Calculated properties

| crystal | case | functional | remark | result |
|---|---|---|---|---|
| a-InGaZnO4 (cooling rate 3 K/ps) | nearest metal to an H on metal at interstitial H (charge -1) | LAK on r²SCAN geometries | such values missed their lab check, which had only other elements; a learned potential made the glass; most sites include a lasting rearrangement of the glass; most sites probably have a lower form | mean absolute nuclear quadrupole coupling constant C_Q of indium-115 across 7 sites where that atom is indium 277 MHz; ¹¹⁵In nuclear quadrupole coupling constant C_Q (absolute value, minimum over 7 indium sites) 102 MHz; max abs(C_Q) for ¹¹⁵In over 7 sites where that atom is In 459 MHz; 1σ variation over 7 In sites in the unsigned ¹¹⁵In NMR quadrupolar coupling C_Q 130 MHz |
| a-In–Ga–Zn–O with cation ratio In:Ga:Zn = 4:1:1 | metal with a share of the trapped electrons at an O vacancy (charge 0) | HSE06 on r²SCAN geometries | such values missed their lab check, which had only other elements; a learned potential made the glass; some sites may ionize in a larger cell; some sites aren't minima in HSE06; some sites include a lasting rearrangement of the glass | mean absolute nuclear quadrupole coupling constant C_Q of indium-115 across 16 sites where that atom is indium 248 MHz; ¹¹⁵In nuclear quadrupole coupling constant C_Q (absolute value, minimum over 16 indium sites) 116 MHz; max abs(C_Q) for ¹¹⁵In over 16 sites where that atom is In 349 MHz; 1σ variation over 16 In sites in the unsigned ¹¹⁵In NMR quadrupolar coupling C_Q 68 MHz; mean magnitude of the ¹¹⁵In quadrupolar coupling constant C_Q over the 11 sites coordinated by 4 O 268 MHz; mean magnitude of the ¹¹⁵In quadrupolar coupling constant C_Q over the 3 sites coordinated by 5 O 203 MHz |
| amorphous In-Ga mixed oxide with a molar In-to-Ga ratio of 2:1 | nearest metal to an H on metal at interstitial H (charge -1) | LAK on r²SCAN geometries | such values missed their lab check, which had only other elements; a learned potential made the glass; some sites include a lasting rearrangement of the glass; most sites probably have a lower form | mean absolute nuclear quadrupole coupling constant C_Q of indium-115 across 6 sites where that atom is indium 222 MHz; ¹¹⁵In nuclear quadrupole coupling constant C_Q (absolute value, minimum over 6 indium sites) 119 MHz; max abs(C_Q) for ¹¹⁵In over 6 sites where that atom is In 386 MHz; 1σ variation over 6 In sites in the unsigned ¹¹⁵In NMR quadrupolar coupling C_Q 101 MHz |
| a-In–Ga–Zn–O with cation ratio In:Ga:Zn = 3:2:1 | metal atom (of those within 4 Å) whose 1s level changes most at interstitial H (charge +1) | DFT-r2SCAN | such values missed their lab check, which had only other elements; a learned potential made the glass; some sites include a lasting rearrangement of the glass | mean absolute nuclear quadrupole coupling constant C_Q of indium-115 across 4 sites where that atom is indium 279 MHz; ¹¹⁵In nuclear quadrupole coupling constant C_Q (absolute value, minimum over 4 indium sites) 108 MHz; max abs(C_Q) for ¹¹⁵In over 4 sites where that atom is In 366 MHz; 1σ variation over 4 In sites in the unsigned ¹¹⁵In NMR quadrupolar coupling C_Q 118 MHz |
| a-In–Ga–Zn–O with cation ratio In:Ga:Zn = 2:1:1 | metal with a share of the trapped electrons at interstitial H (charge -1; with two electrons trapped on metals) | HSE06 on r²SCAN geometries | such values missed their lab check, which had only other elements; a learned potential made the glass; most sites may ionize in a larger cell; some sites aren't minima in HSE06; most sites include a lasting rearrangement of the glass; most sites are probably less stable than at charge +1 | mean magnitude of the ¹¹⁵In quadrupolar coupling constant C_Q over the 7 sites coordinated by 5 O 257 MHz |
| amorphous In-Zn mixed oxide with a molar In-to-Zn ratio of 1:1 | metal with a share of the trapped electrons at an O vacancy (charge 0) | LAK on r²SCAN geometries | such values missed their lab check, which had only other elements; a learned potential made the glass; some sites may ionize in a larger cell; some sites aren't minima in HSE06; some sites include a lasting rearrangement of the glass | mean magnitude of the ¹¹⁵In quadrupolar coupling constant C_Q over the 4 sites coordinated by 5 O 186 MHz |
| amorphous In-Ga mixed oxide with a molar In-to-Ga ratio of 3:1 | metal with a share of the trapped electrons at an O vacancy (charge 0) | HSE06 on r²SCAN geometries | such values missed their lab check, which had only other elements; a learned potential made the glass; some sites may ionize in a larger cell; some sites aren't minima in HSE06; some sites include a lasting rearrangement of the glass | mean magnitude of the ¹¹⁵In quadrupolar coupling constant C_Q over the 5 sites coordinated by 5 O 203 MHz |
| amorphous In-Ga mixed oxide with a molar In-to-Ga ratio of 1:1 | metal atom (of those within 4 Å) whose 1s level changes most at an O vacancy (charge +2) | DFT-r2SCAN | such values missed their lab check, which had only other elements; a learned potential made the glass; some sites include a lasting rearrangement of the glass | mean absolute nuclear quadrupole coupling constant C_Q of indium-115 across 10 sites where that atom is indium 242 MHz; ¹¹⁵In nuclear quadrupole coupling constant C_Q (absolute value, minimum over 10 indium sites) 99 MHz; max abs(C_Q) for ¹¹⁵In over 10 sites where that atom is In 394 MHz; 1σ variation over 10 In sites in the unsigned ¹¹⁵In NMR quadrupolar coupling C_Q 89 MHz; mean magnitude of the ¹¹⁵In quadrupolar coupling constant C_Q over the 4 sites coordinated by 5 O 208 MHz; mean magnitude of the ¹¹⁵In quadrupolar coupling constant C_Q over the 4 sites coordinated by 6 O 243 MHz |
| amorphous In-Ga-Zn oxide (In:Ga:Zn = 4:2:3) | nearest metal to an H on metal at an O vacancy holding one H (charge -1; with two electrons trapped on metals) | LAK on r²SCAN geometries | such values missed their lab check, which had only other elements; a learned potential made the glass; most sites may ionize in a larger cell; some sites include a lasting rearrangement of the glass; most sites are probably less stable than at charge +1 | mean absolute nuclear quadrupole coupling constant C_Q of indium-115 across 5 sites where that atom is indium 208 MHz; ¹¹⁵In nuclear quadrupole coupling constant C_Q (absolute value, minimum over 5 indium sites) 150 MHz; max abs(C_Q) for ¹¹⁵In over 5 sites where that atom is In 301 MHz; 1σ variation over 5 In sites in the unsigned ¹¹⁵In NMR quadrupolar coupling C_Q 58 MHz |
| a-In–Ga–Zn–O with cation ratio In:Ga:Zn = 1:3:2 | metal with a share of the trapped electrons at an O vacancy holding one H (charge -1; with two electrons trapped on metals) | HSE06 on r²SCAN geometries | such values missed their lab check, which had only other elements; a learned potential made the glass; some sites may ionize in a larger cell; some sites include a lasting rearrangement of the glass; most sites are probably less stable than at charge +1 | mean absolute nuclear quadrupole coupling constant C_Q of indium-115 across 10 sites where that atom is indium 359 MHz; ¹¹⁵In nuclear quadrupole coupling constant C_Q (absolute value, minimum over 10 indium sites) 167 MHz; max abs(C_Q) for ¹¹⁵In over 10 sites where that atom is In 547 MHz; 1σ variation over 10 In sites in the unsigned ¹¹⁵In NMR quadrupolar coupling C_Q 121 MHz; mean magnitude of the ¹¹⁵In quadrupolar coupling constant C_Q over the 3 sites coordinated by 3 O 431 MHz; mean magnitude of the ¹¹⁵In quadrupolar coupling constant C_Q over the 7 sites coordinated by 4 O 328 MHz |
| amorphous In-Ga mixed oxide with a molar In-to-Ga ratio of 1:2 | metal with a share of the trapped electrons at an O vacancy holding one H (charge -1; with two electrons trapped on metals) | DFT-r2SCAN | such values missed their lab check, which had only other elements; a learned potential made the glass; some sites may ionize in a larger cell; most sites are probably less stable than at charge +1 | mean absolute nuclear quadrupole coupling constant C_Q of indium-115 across 8 sites where that atom is indium 294 MHz; ¹¹⁵In nuclear quadrupole coupling constant C_Q (absolute value, minimum over 8 indium sites) 175 MHz; max abs(C_Q) for ¹¹⁵In over 8 sites where that atom is In 489 MHz; 1σ variation over 8 In sites in the unsigned ¹¹⁵In NMR quadrupolar coupling C_Q 102 MHz |
| a-In–Ga–Zn–O with cation ratio In:Ga:Zn = 5:1:6 | metal with a share of the trapped electrons at an O vacancy (charge 0) | LAK on r²SCAN geometries | such values missed their lab check, which had only other elements; a learned potential made the glass; some sites may ionize in a larger cell; some sites include a lasting rearrangement of the glass | mean absolute nuclear quadrupole coupling constant C_Q of indium-115 across 15 sites where that atom is indium 250 MHz; ¹¹⁵In nuclear quadrupole coupling constant C_Q (absolute value, minimum over 15 indium sites) 90 MHz; max abs(C_Q) for ¹¹⁵In over 15 sites where that atom is In 355 MHz; 1σ variation over 15 In sites in the unsigned ¹¹⁵In NMR quadrupolar coupling C_Q 73 MHz; mean magnitude of the ¹¹⁵In quadrupolar coupling constant C_Q over the 8 sites coordinated by 3 O 255 MHz; mean magnitude of the ¹¹⁵In quadrupolar coupling constant C_Q over the 6 sites coordinated by 4 O 239 MHz |
| amorphous In-Ga-Zn oxide (In:Ga:Zn = 10:1:1) | metal atom (of those within 4 Å) whose 1s level changes most at an O vacancy (charge +2) | LAK on r²SCAN geometries | such values missed their lab check, which had only other elements; a learned potential made the glass; some sites aren't minima in HSE06; some sites include a lasting rearrangement of the glass | mean absolute nuclear quadrupole coupling constant C_Q of indium-115 across 16 sites where that atom is indium 273 MHz; ¹¹⁵In nuclear quadrupole coupling constant C_Q (absolute value, minimum over 16 indium sites) 95 MHz; max abs(C_Q) for ¹¹⁵In over 16 sites where that atom is In 541 MHz; 1σ variation over 16 In sites in the unsigned ¹¹⁵In NMR quadrupolar coupling C_Q 126 MHz |
| amorphous In-Ga-Zn oxide (In:Ga:Zn = 1:1:4) | metal with a share of the trapped electrons at an O vacancy (charge 0) | DFT-r2SCAN | such values missed their lab check, which had only other elements; a learned potential made the glass; some sites may ionize in a larger cell | mean absolute nuclear quadrupole coupling constant C_Q of indium-115 across 6 sites where that atom is indium 222 MHz; ¹¹⁵In nuclear quadrupole coupling constant C_Q (absolute value, minimum over 6 indium sites) 104 MHz; max abs(C_Q) for ¹¹⁵In over 6 sites where that atom is In 367 MHz; 1σ variation over 6 In sites in the unsigned ¹¹⁵In NMR quadrupolar coupling C_Q 99 MHz |
| amorphous In-Zn mixed oxide with a molar In-to-Zn ratio of 2:1 | nearest metal to an H on metal at interstitial H (charge -1) | LAK on r²SCAN geometries | such values missed their lab check, which had only other elements; a learned potential made the glass; some sites aren't minima in HSE06; most sites probably have a lower form | mean absolute nuclear quadrupole coupling constant C_Q of indium-115 across 4 sites where that atom is indium 280 MHz; ¹¹⁵In nuclear quadrupole coupling constant C_Q (absolute value, minimum over 4 indium sites) 228 MHz; max abs(C_Q) for ¹¹⁵In over 4 sites where that atom is In 375 MHz; 1σ variation over 4 In sites in the unsigned ¹¹⁵In NMR quadrupolar coupling C_Q 66 MHz |
| amorphous In-Zn mixed oxide with a molar In-to-Zn ratio of 1:2 | metal atom (of those within 4 Å) whose 1s level changes most at interstitial H (charge +1) | HSE06 on r²SCAN geometries | such values missed their lab check, which had only other elements; a learned potential made the glass | mean absolute nuclear quadrupole coupling constant C_Q of indium-115 across 4 sites where that atom is indium 233 MHz; ¹¹⁵In nuclear quadrupole coupling constant C_Q (absolute value, minimum over 4 indium sites) 166 MHz; max abs(C_Q) for ¹¹⁵In over 4 sites where that atom is In 302 MHz; 1σ variation over 4 In sites in the unsigned ¹¹⁵In NMR quadrupolar coupling C_Q 75 MHz |
| a-In–Ga–Zn–O with cation ratio In:Ga:Zn = 2:1:2 | metal with a share of the trapped electrons at an O vacancy holding one H (charge -1; with two electrons trapped on metals) | LAK on r²SCAN geometries | such values missed their lab check, which had only other elements; a learned potential made the glass; some sites may ionize in a larger cell; some sites aren't minima in HSE06; some sites include a lasting rearrangement of the glass; most sites are probably less stable than at charge +1 | mean absolute nuclear quadrupole coupling constant C_Q of indium-115 across 10 sites where that atom is indium 258 MHz; ¹¹⁵In nuclear quadrupole coupling constant C_Q (absolute value, minimum over 10 indium sites) 164 MHz; max abs(C_Q) for ¹¹⁵In over 10 sites where that atom is In 405 MHz; 1σ variation over 10 In sites in the unsigned ¹¹⁵In NMR quadrupolar coupling C_Q 77 MHz |
| a-In–Ga–Zn–O with cation ratio In:Ga:Zn = 3:1:2 | nearest metal to an H on metal at interstitial H (charge -1) | LAK on r²SCAN geometries | such values missed their lab check, which had only other elements; a learned potential made the glass; some sites include a lasting rearrangement of the glass; most sites probably have a lower form | mean absolute nuclear quadrupole coupling constant C_Q of indium-115 across 8 sites where that atom is indium 354 MHz; ¹¹⁵In nuclear quadrupole coupling constant C_Q (absolute value, minimum over 8 indium sites) 204 MHz; max abs(C_Q) for ¹¹⁵In over 8 sites where that atom is In 571 MHz; 1σ variation over 8 In sites in the unsigned ¹¹⁵In NMR quadrupolar coupling C_Q 127 MHz; size of the quadrupole coupling C_Q of ¹¹⁵In (mean over the 3 sites where it's bonded to 4 O and 1 H) 343 MHz; size of the quadrupole coupling C_Q of ¹¹⁵In (mean over the 5 sites where it's bonded to 5 O and 1 H) 360 MHz |
| amorphous In-Ga-Zn oxide (In:Ga:Zn = 3:1:1) | nearest metal to an H on metal at an O vacancy holding one H (charge +1) | HSE06 on r²SCAN geometries | such values missed their lab check, which had only other elements; a learned potential made the glass; some sites include a lasting rearrangement of the glass | mean absolute nuclear quadrupole coupling constant C_Q of indium-115 across 5 sites where that atom is indium 235 MHz; ¹¹⁵In nuclear quadrupole coupling constant C_Q (absolute value, minimum over 5 indium sites) 124 MHz; max abs(C_Q) for ¹¹⁵In over 5 sites where that atom is In 377 MHz; 1σ variation over 5 In sites in the unsigned ¹¹⁵In NMR quadrupolar coupling C_Q 120 MHz |
| In2O3 with an amorphous structure | nearest metal to an H on metal at an O vacancy holding one H (charge +1) | HSE06 on r²SCAN geometries | such values missed their lab check, which had only other elements; a learned potential made the glass; some sites include a lasting rearrangement of the glass | mean absolute nuclear quadrupole coupling constant C_Q of indium-115 across 12 sites where that atom is indium 199 MHz; ¹¹⁵In nuclear quadrupole coupling constant C_Q (absolute value, minimum over 12 indium sites) 68 MHz; max abs(C_Q) for ¹¹⁵In over 12 sites where that atom is In 332 MHz; 1σ variation over 12 In sites in the unsigned ¹¹⁵In NMR quadrupolar coupling C_Q 79 MHz; size of the quadrupole coupling C_Q of ¹¹⁵In (mean over the 5 sites where it's bonded to 4 O and 1 H) 194 MHz; size of the quadrupole coupling C_Q of ¹¹⁵In (mean over the 7 sites where it's bonded to 5 O and 1 H) 202 MHz |
| a-In–Ga–Zn–O with cation ratio In:Ga:Zn = 2:3:1 | metal with a share of the trapped electrons at an O vacancy (charge 0) | LAK on r²SCAN geometries | such values missed their lab check, which had only other elements; a learned potential made the glass; some sites may ionize in a larger cell | mean absolute nuclear quadrupole coupling constant C_Q of indium-115 across 5 sites where that atom is indium 258 MHz; ¹¹⁵In nuclear quadrupole coupling constant C_Q (absolute value, minimum over 5 indium sites) 102 MHz; max abs(C_Q) for ¹¹⁵In over 5 sites where that atom is In 340 MHz; 1σ variation over 5 In sites in the unsigned ¹¹⁵In NMR quadrupolar coupling C_Q 92 MHz |
| amorphous In-Zn mixed oxide with a molar In-to-Zn ratio of 1:5 | metal with a share of the trapped electrons at an O vacancy (charge 0) | LAK on r²SCAN geometries | such values missed their lab check, which had only other elements; a learned potential made the glass; some sites may ionize in a larger cell | mean absolute nuclear quadrupole coupling constant C_Q of indium-115 across 5 sites where that atom is indium 174 MHz; ¹¹⁵In nuclear quadrupole coupling constant C_Q (absolute value, minimum over 5 indium sites) 97 MHz; max abs(C_Q) for ¹¹⁵In over 5 sites where that atom is In 290 MHz; 1σ variation over 5 In sites in the unsigned ¹¹⁵In NMR quadrupolar coupling C_Q 81 MHz |
| amorphous In-Zn mixed oxide with a molar In-to-Zn ratio of 1:3 | metal with a share of the trapped electrons at interstitial H (charge -1; with two electrons trapped on metals) | LAK on r²SCAN geometries | such values missed their lab check, which had only other elements; a learned potential made the glass; most sites may ionize in a larger cell; some sites include a lasting rearrangement of the glass; most sites are probably less stable than at charge +1 | mean absolute nuclear quadrupole coupling constant C_Q of indium-115 across 14 sites where that atom is indium 229 MHz; ¹¹⁵In nuclear quadrupole coupling constant C_Q (absolute value, minimum over 14 indium sites) 127 MHz; max abs(C_Q) for ¹¹⁵In over 14 sites where that atom is In 409 MHz; 1σ variation over 14 In sites in the unsigned ¹¹⁵In NMR quadrupolar coupling C_Q 87 MHz; mean magnitude of the ¹¹⁵In quadrupolar coupling constant C_Q over the 4 sites coordinated by 3 O 317 MHz; mean magnitude of the ¹¹⁵In quadrupolar coupling constant C_Q over the 8 sites coordinated by 4 O 204 MHz |